r2SCAN+rVV10 gives ordered Hg0.25Zn0.75Te [Pmn21] a max. k_t² of 0.0 %, a maximum longitudinal piezoelectric strain coefficient of 1.09 pC/N, a piezoelectric coefficient e33 along the direction of its maximum of 0.06 C/m², a maximum e31,f of 0.04 C/m², a maximum longitudinal piezoelectric voltage coefficient of 10.2 mV m/N and a largest ratio of the squared effective piezoelectric coefficient e31,f to the absolute permittivity of 0.0 GPa. r2SCAN+rVV10 predicts that ErLi3I6 [C2] has a max. k_t² of 3.6 %, a maximum longitudinal piezoelectric strain coefficient of 15.4 pC/N, a piezoelectric coefficient e33 along the direction of its maximum of 0.30 C/m², a maximum e31,f of 0.23 C/m², a maximum longitudinal piezoelectric voltage coefficient of 171.3 mV m/N and a largest ratio of the squared effective piezoelectric coefficient e31,f to the absolute permittivity of 0.6 GPa. r2SCAN+rVV10, with HSE06's ε∞ predicts that MnCa4S5 [I-4] has a max. k_t² of 4.3 %, a maximum longitudinal piezoelectric voltage coefficient of 238.2 mV m/N, a largest ratio of the squared effective piezoelectric coefficient e31,f to the absolute permittivity of 3.5 GPa and a maximum thickness-shear mode (TSM) coupling k² of 15.4 %. r2SCAN gives Cd3BeS4 [I-42m] a max. k_t² of 0.9 %, a maximum longitudinal piezoelectric strain coefficient of 4.2 pC/N, a piezoelectric coefficient e33 along the direction of its maximum of 0.28 C/m², a maximum e31,f of 0.27 C/m², a maximum longitudinal piezoelectric voltage coefficient of 51.0 mV m/N and a largest ratio of the squared effective piezoelectric coefficient e31,f to the absolute permittivity of 0.9 GPa. a symmetry test for piezoelectricity predicts that Y3SbO7 [Cmcm] has a max. k_t² of 0.0 %, a maximum longitudinal piezoelectric strain coefficient of 0.0 pC/N, an unsigned longitudinal piezoelectric modulus d in the c direction of 0.0 pC/N, a piezoelectric coefficient e33 along the direction of its maximum of 0.00 C/m², a maximum e31,f of 0.00 C/m² and a maximum longitudinal piezoelectric voltage coefficient of 0.0 mV m/N. r2SCAN, with HSE06's ε∞ gives Zn3MnS4 [I-42m] a max. k_t² of 0.3 %, a maximum longitudinal piezoelectric voltage coefficient of 26.9 mV m/N, a largest ratio of the squared effective piezoelectric coefficient e31,f to the absolute permittivity of 0.3 GPa and a maximum thickness-shear mode (TSM) coupling k² of 0.7 %. r2SCAN gives BeHg2Te3 [Cmc21] a max. k_t² of 0.1 %, a maximum longitudinal piezoelectric strain coefficient of 2.8 pC/N, a piezoelectric coefficient e33 along the direction of its maximum of 0.11 C/m², a maximum e31,f of 0.12 C/m², a maximum longitudinal piezoelectric voltage coefficient of 18.6 mV m/N and a largest ratio of the squared effective piezoelectric coefficient e31,f to the absolute permittivity of 0.1 GPa. r2SCAN predicts that Cd4ZnS5 [Cmc21] has a max. k_t² of 2.3 %, a maximum longitudinal piezoelectric strain coefficient of 8.1 pC/N, a piezoelectric coefficient e33 along the direction of its maximum of 0.44 C/m², a maximum e31,f of 0.43 C/m², a maximum longitudinal piezoelectric voltage coefficient of 92.6 mV m/N and a largest ratio of the squared effective piezoelectric coefficient e31,f to the absolute permittivity of 2.2 GPa. r2SCAN predicts that CrY2O6 [I-42m] has a max. k_t² of 3.2 %, a piezoelectric coefficient e33 along the direction of its maximum of 0.80 C/m², a maximum e31,f of 2.09 C/m², a maximum longitudinal piezoelectric voltage coefficient of 245.3 mV m/N and a dh of 0.0 pC/N. r2SCAN gives HfZrO4 [P21] a max. k_t² of 2.8 %, a maximum longitudinal piezoelectric strain coefficient of 3.1 pC/N, a piezoelectric coefficient e33 along the direction of its maximum of 1.44 C/m², a maximum e31,f of 1.51 C/m², a maximum longitudinal piezoelectric voltage coefficient of 15.4 mV m/N and a largest ratio of the squared effective piezoelectric coefficient e31,f to the absolute permittivity of 10.2 GPa. a symmetry test for piezoelectricity predicts that AlSbB2O6 [R-3] has a max. k_t² of 0.0 %, a maximum longitudinal piezoelectric strain coefficient of 0.0 pC/N, an unsigned longitudinal piezoelectric modulus d in the c direction of 0.0 pC/N, a piezoelectric coefficient e33 along the direction of its maximum of 0.00 C/m², a maximum e31,f of 0.00 C/m² and a maximum longitudinal piezoelectric voltage coefficient of 0.0 mV m/N. r2SCAN predicts that AlCuSiO4 [R3c] has a max. k_t² of 3.9 %, a maximum longitudinal piezoelectric strain coefficient of 4.9 pC/N, a piezoelectric coefficient e33 along the direction of its maximum of 0.45 C/m², a maximum e31,f of 0.31 C/m², a maximum longitudinal piezoelectric voltage coefficient of 116.4 mV m/N and a largest ratio of the squared effective piezoelectric coefficient e31,f to the absolute permittivity of 2.7 GPa. r2SCAN gives Sr3GeO5 [I4cm] a max. k_t² of 11.6 %, a maximum longitudinal piezoelectric strain coefficient of 17.8 pC/N, a piezoelectric coefficient e33 along the direction of its maximum of 2.09 C/m², a maximum e31,f of 0.67 C/m², a maximum longitudinal piezoelectric voltage coefficient of 64.0 mV m/N and a largest ratio of the squared effective piezoelectric coefficient e31,f to the absolute permittivity of 2.3 GPa. r2SCAN, with HSE06's ε∞ gives FeLa3O6 [Cmc21] a max. k_t² of 0.0 %, a maximum longitudinal piezoelectric voltage coefficient of 9.4 mV m/N, a largest ratio of the squared effective piezoelectric coefficient e31,f to the absolute permittivity of 0.7 GPa and a maximum thickness-shear mode (TSM) coupling k² of 0.4 %. r2SCAN+rVV10 predicts that Al2SeS2 [I41md] has a max. k_t² of 0.6 %, a maximum longitudinal piezoelectric strain coefficient of 2.68 pC/N, a piezoelectric coefficient e33 along the direction of its maximum of 0.15 C/m², a maximum e31,f of 0.19 C/m², a maximum longitudinal piezoelectric voltage coefficient of 49.5 mV m/N and a largest ratio of the squared effective piezoelectric coefficient e31,f to the absolute permittivity of 0.7 GPa. r2SCAN+rVV10 predicts that In2S3 (indium sulphide) [I41md] has a max. k_t² of 1.5 %, a maximum longitudinal piezoelectric strain coefficient of 5.82 pC/N, a piezoelectric coefficient e33 along the direction of its maximum of 0.19 C/m², a maximum e31,f of 0.24 C/m², a maximum longitudinal piezoelectric voltage coefficient of 95.4 mV m/N and a largest ratio of the squared effective piezoelectric coefficient e31,f to the absolute permittivity of 1.0 GPa. r2SCAN gives GeSi7 [P-43m] a max. k_t² of 0.0 %, a maximum longitudinal piezoelectric strain coefficient of 0.1 pC/N, a piezoelectric coefficient e33 along the direction of its maximum of 0.01 C/m², a maximum e31,f of 0.01 C/m², a maximum longitudinal piezoelectric voltage coefficient of 0.63 mV m/N and a largest ratio of the squared effective piezoelectric coefficient e31,f to the absolute permittivity of 0.0 GPa. r2SCAN, with HSE06's ε∞ predicts that MnGa2Se4 (manganese gallium selenide) [I-4] has a max. k_t² of 0.1 %, a maximum longitudinal piezoelectric voltage coefficient of 15.7 mV m/N, a largest ratio of the squared effective piezoelectric coefficient e31,f to the absolute permittivity of 0.1 GPa and a maximum thickness-shear mode (TSM) coupling k² of 0.2 %. r2SCAN+rVV10 gives ordered MgSe0.75S0.25 [R3m] a max. k_t² of 1.8 %, a maximum longitudinal piezoelectric strain coefficient of 5.6 pC/N, a piezoelectric coefficient e33 along the direction of its maximum of 0.31 C/m², a maximum e31,f of 0.27 C/m², a maximum longitudinal piezoelectric voltage coefficient of 92.9 mV m/N and a largest ratio of the squared effective piezoelectric coefficient e31,f to the absolute permittivity of 1.3 GPa. r2SCAN+U, with HSE06's ε∞ gives Ba2Co2AlF11 [P32] a max. k_t² of 6.0 %, a maximum longitudinal piezoelectric voltage coefficient of 165.0 mV m/N, a largest ratio of the squared effective piezoelectric coefficient e31,f to the absolute permittivity of 4.2 GPa and a maximum thickness-shear mode (TSM) coupling k² of 9.8 %. r2SCAN predicts that InAl2N3 [Cmc21] has a max. k_t² of 6.3 %, a maximum longitudinal piezoelectric strain coefficient of 6.04 pC/N, a piezoelectric coefficient e33 along the direction of its maximum of 1.47 C/m², a maximum e31,f of 1.09 C/m², a maximum longitudinal piezoelectric voltage coefficient of 55.0 mV m/N and a largest ratio of the squared effective piezoelectric coefficient e31,f to the absolute permittivity of 11.5 GPa. r2SCAN predicts that Cu3PS4 (copper thiophosphate) [Pmn21] has a max. k_t² of 0.3 %, a maximum longitudinal piezoelectric strain coefficient of 1.9 pC/N, a piezoelectric coefficient e33 along the direction of its maximum of 0.23 C/m², a maximum e31,f of 0.18 C/m², a maximum longitudinal piezoelectric voltage coefficient of 20.5 mV m/N and a largest ratio of the squared effective piezoelectric coefficient e31,f to the absolute permittivity of 0.3 GPa. r2SCAN+rVV10 gives ordered Mg0.75Zn0.25Te [P-43m] a max. k_t² of 0.3 %, a maximum longitudinal piezoelectric strain coefficient of 2.9 pC/N, a piezoelectric coefficient e33 along the direction of its maximum of 0.12 C/m², a maximum e31,f of 0.11 C/m², a maximum longitudinal piezoelectric voltage coefficient of 40.1 mV m/N and a largest ratio of the squared effective piezoelectric coefficient e31,f to the absolute permittivity of 0.2 GPa. r2SCAN predicts that Al2GeS [I-42d] has a max. k_t² of 0.3 %, a maximum longitudinal piezoelectric strain coefficient of 2.2 pC/N, a piezoelectric coefficient e33 along the direction of its maximum of 0.22 C/m², a maximum e31,f of 0.21 C/m², a maximum longitudinal piezoelectric voltage coefficient of 19.8 mV m/N and a largest ratio of the squared effective piezoelectric coefficient e31,f to the absolute permittivity of 0.4 GPa. r2SCAN predicts that GaScO3 [P63cm] has a max. k_t² of 0.7 %, a maximum longitudinal piezoelectric strain coefficient of 2.5 pC/N, a piezoelectric coefficient e33 along the direction of its maximum of 0.57 C/m², a maximum e31,f of 0.29 C/m², a maximum longitudinal piezoelectric voltage coefficient of 18.0 mV m/N and a largest ratio of the squared effective piezoelectric coefficient e31,f to the absolute permittivity of 0.7 GPa. r2SCAN predicts that SnCdLi2S4 [Pmn21] has a max. k_t² of 2.4 %, a maximum longitudinal piezoelectric strain coefficient of 7.8 pC/N, a piezoelectric coefficient e33 along the direction of its maximum of 0.35 C/m², a maximum e31,f of 0.34 C/m², a maximum longitudinal piezoelectric voltage coefficient of 106.0 mV m/N and a largest ratio of the squared effective piezoelectric coefficient e31,f to the absolute permittivity of 1.6 GPa. r2SCAN gives Li11TiBi5 [Cm] a max. k_t² of 0.7 %, a maximum longitudinal piezoelectric strain coefficient of 5.3 pC/N, a piezoelectric coefficient e33 along the direction of its maximum of 0.28 C/m², a maximum e31,f of 0.22 C/m², a maximum longitudinal piezoelectric voltage coefficient of 32.0 mV m/N and a largest ratio of the squared effective piezoelectric coefficient e31,f to the absolute permittivity of 0.3 GPa. r2SCAN gives Nb3InO9 [P21] a max. k_t² of 19.5 %, a piezoelectric coefficient e33 along the direction of its maximum of 4.41 C/m², a maximum e31,f of 1.34 C/m², a maximum longitudinal piezoelectric voltage coefficient of 67.6 mV m/N, a largest ratio of the squared effective piezoelectric coefficient e31,f to the absolute permittivity of 4.9 GPa and a dh of 24.03 pC/N. r2SCAN+rVV10 predicts that chalcopyrite MgSiAs2 [I-42d] has a max. k_t² of 0.2 %, a maximum longitudinal piezoelectric strain coefficient of 2.1 pC/N, a piezoelectric coefficient e33 along the direction of its maximum of 0.17 C/m², a maximum e31,f of 0.21 C/m², a maximum longitudinal piezoelectric voltage coefficient of 21.8 mV m/N and a largest ratio of the squared effective piezoelectric coefficient e31,f to the absolute permittivity of 0.5 GPa. r2SCAN+U, with HSE06's ε∞ predicts that ZnNi3B4O10 [P1] has a max. k_t² of 1.3 %, a maximum longitudinal piezoelectric voltage coefficient of 62.6 mV m/N, a largest ratio of the squared effective piezoelectric coefficient e31,f to the absolute permittivity of 6.0 GPa and a maximum thickness-shear mode (TSM) coupling k² of 4.7 %. r2SCAN gives Ca3Ge9B36C [R3m] a max. k_t² of 0.0 %, a maximum longitudinal piezoelectric strain coefficient of 0.0 pC/N, a piezoelectric coefficient e33 along the direction of its maximum of 0.01 C/m², a maximum e31,f of 0.00 C/m², a maximum longitudinal piezoelectric voltage coefficient of 0.3 mV m/N and a largest ratio of the squared effective piezoelectric coefficient e31,f to the absolute permittivity of 0.0 GPa. r2SCAN, with HSE06's ε∞ predicts that PaGaMn2O6 [R3] has a max. k_t² of 9.8 %, a maximum longitudinal piezoelectric voltage coefficient of 76.8 mV m/N, a largest ratio of the squared effective piezoelectric coefficient e31,f to the absolute permittivity of 3.3 GPa and a maximum thickness-shear mode (TSM) coupling k² of 10.9 %.